Computed values

Li3LaBi2 (space group P-3m1) by HSE06+D3 -> computed band gap 0.11 eV
WS2, doped with 10^20 cm⁻³ Ta, grown at 900 °C with anion share 0 by VASP (PBEsol with hybrid band edges) (remark: an upper limit) -> log10 of the compensating charge per cm³ 12
Si(O)–O–Si dimer capped with H (left) and CN (right) at a strain of +1% by Quantum ESPRESSO (PBE, equivalent core) -> N 1s shift -1.43 eV, Si 2p shift of the left atom 1.52 eV
In2ZrBr6 (space group P4/mnc), (101) surface, against: TiO2 by HSE06, with the vacuum from r2SCAN+rVV10 -> ionisation energy by HSE06 6.72 eV, electron affinity by HSE06 3.87 eV
LuAlO3 perovskite(100) slab by r2SCAN+rVV10 -> surface energy 2.01 J/m2
Na4SiO4 (space group P-1), fluorine incorporated on the oxygen sublattice (F_O) by the study of a defect in HSE06 (on r2SCAN's structures) -> donor level below the conduction-band bottom, by HSE06 0.76 eV, defect's acceptor level by HSE06, above the valence-band top 4.28 eV, defect's deepest level by HSE06, from the nearer band edge 0.76 eV
CdSb2O6 (space group P21212) by r2SCAN+rVV10 -> volume 11.7 Å³/atom
BAs grown in a hydrogen ambient (10^−1 bar, 850 °C, anion share 0) with Si at a doping level of 10^17.4 cm⁻³ and given a post-growth anneal at 600 °C by HSE (25% exact exchange, 33% in cubic BN) defect energies in mass action -> log10 of the holes per cm³ 17.32, log10 of the compensating charge per cm³ 13.17, supersaturation -0.494 eV